Computed values

[r²SCAN] MnGa (space group R-3m), Mo substituting for Mn (site 1 of 3), 1 in 13 (remark: doubtful): substitution energy E_sub = 0.27 eV
[PBEsol] K2CuAgHf2S6 (space group Amm2) (remark: doubtful): average electron effective mass = 0.63 m0
[r²SCAN] BaRh2In (space group R-3m), (11-20) surface plane, 4.6 Å film: electronic DOS in a window of about ±0.2 eV centered on the Fermi energy = 0.979 states/eV per atom
[PBEsol] C15 Laves phase TaV2, Nb_{Ta}, 1 in 8: substitution energy E_sub = 0.19 eV
[HSE06] lead hafnate (PbHfO3) (space group C2/m), (110) surface plane, 7.5 Å film: γ_surf = 0.46 J/m2
[r²SCAN] BaSr3Hf2Se8 (space group Pm): formation enthalpy = -1.93 eV atom⁻¹
[SCAN+rVV10] Cs2MgBr4 (space group I4/mmm), (100) surface plane, 8.0 Å film (remark: doubtful: it includes the strain energy of another functional's geometry): γ_surf = 0.25 J/m2
[HSE06] GaAl6P4As3 (space group R3m), neutral H_{i}, 42-atom cell (remark: doubtful): calculated widest band gap in the vicinity of the Fermi level = 1.156 eV, net spin magnetic moment per cell = 0.500 Bohr magnetons, highest spin moment of any atom = 0.046 Bohr magnetons
[LDA] TiCoGe2 (space group P4/nmm), (100) surface plane, 9.2 Å film: calculated band gap = 0.00 eV
[PBEsol] CrRhPt4 (space group Cm): electronic DOS in a window of about ±0.4 eV centered on the Fermi energy = 1.355 states/eV per atom, spin polarization around the Fermi energy = 21.80 %, highest spin moment of any atom = 1.307 Bohr magnetons
[HSE06] ZnGaSnSb3 (space group Imm2), (010) surface plane, 8.9 Å film: calculated direct gap Eg,dir = 0.467 eV
[PBEsol] alpha′-Ag3In (space group Pm-3m), Li substituting for Ag, 1 in 24 (remark: doubtful): electronic DOS in a window of about ±0.4 eV centered on the Fermi energy = 0.312 states/eV per atom
[r²SCAN+SOC] TaSi2C3 (space group Cmc21), (110) surface, 14.7 Å film: electronic DOS in a window of about ±0.2 eV centered on the Fermi energy = 0.299 states/eV per atom
[LDA] Co2Cu2Al (space group I4/mmm), (001) surface plane, 21.3 Å film: magnetization M = 0.24 Bohr magnetons per atom
[LDA] RhPtGe (space group F-43m), (110) surface, 6.1 Å film (remark: doubtful: it includes the strain energy of another functional's geometry): γ_surf = 1.95 J/m2
[r²SCAN] CaMg5La2 (space group C2/m), neutral La vacancy, 32-atom cell: electronic DOS in a window of about ±0.4 eV centered on the Fermi energy = 0.789 states/eV per atom